Computed values

Ti3MoC3 (space group Cmcm)
functional: GGA-PBEsol
rigidity modulus: 150 GPa
elastic modulus (E): 374 GPa